First-principles data

C (Fd$\bar{3}$m), complex of a C interstitial and a C interstitial (C$_{\mathrm{i}}$–C$_{\mathrm{i}}$), charge +1, C2h symmetry, local vibrational mode: the 3rd highest of 5 found about its light atoms, shared by the defect's C and C by DFT (r2SCAN) (remark: the defect has a further local mode, which wasn't calculated) → vibration angle from a ⟨110⟩ direction for the other defect C atom 1 deg